Task: estimate the DFT (PBEsol) result for the band of the free N-H stretch of hydrogen-bonded NH2 bonded to Si (the higher in wavenumber of 2 such; one mode per cell) at the reacting site after the step N-HfCl(NH2)2* + NH3 → N-Hf(NH2)3* + HCl (earlier: HfCl4 binds at N-H and loses Cl as HCl, then NH3 replaces the grafted group's Cl with NH2, releasing HCl (twice)) on β-Si3N4(0001) with 6.0 NH2/nm² and 6.0 NH/nm² (1.5 nm² cell) (remark: the product may have lower forms).
Answer: mean bond distance of the stretching bonds 1.023 Å

Q: What does r2SCAN+rVV10 give for the band of the Si-O stretch of OH bonded to Hf and Si (one mode per cell) at the reacting site before the step O-HfCl3* + tBuOH → O-HfCl2(OtBu)* + HCl (earlier: HfCl4 binds at O-H and loses Cl as HCl) on alpha-cristobalite SiO2 (101) surface carrying 4.9 × 10¹⁴ single silanols/cm² (1.6 nm² cell)?
A: The mean bond distance of the stretching bonds is 1.675 Å and the Cartesian harmonic force constant k coupling the two atoms along their bond is 18.7 eV/Å².

Task: estimate the rev-vdW-DF2 result for the band of the symmetric Si-H stretch of SiH3 bonded to Si (one mode per cell) at the reacting site after the step Si2H6(g) → Si2H5* + H* (at two neighbouring top atoms (bare Si and bare Si)) on otherwise H-saturated Si(111) surface (1.2 nm² cell) (remark: the product may have lower forms).
Answer: mean bond distance of the stretching bonds 1.497 Å

Q: What does rev-vdW-DF2 give for the band of the Hf-O stretch of OH bonded to Hf (3 modes per cell) on hydroxylated m-HfO2(-111) with 2.3 terminal and 2.3 bridging OH groups per nm² (1.3 nm² cell)?
A: The mean bond distance of the stretching bonds is 2.050 Å.

Task: estimate the rev-vdW-DF2 result for the band of the W-C stretch of C bonded to O, two Ru and W (mixed with the W-C stretch of C bonded to O and W; one mode per cell) at the reacting site after the step W(CO)5* → W(CO)4* + CO* (earlier: W(CO)6 dissociates at its bond to CO) on Ru(0001) with no preadsorbed species (1.0 nm² cell) (remark: the product may have lower forms).
Answer: mean bond distance of the stretching bonds 2.060 Å

Task: estimate the DFT (PBEsol) result for the band of the symmetric C-H stretch of CH2 bonded to C and Ru (mixed with the antisymmetric C-H stretch of CH3 bonded to C; 2 modes per cell) at the reacting site after the step Ru(dmbd)(CO)3 → Ru(dmbd)(CO)2* + CO* (dmbd = 2,3-dimethylbutadiene) on Mo(110) with no preadsorbed species (1.1 nm² cell) (remark: the product may have lower forms).
Answer: mean bond distance of the stretching bonds 1.096 Å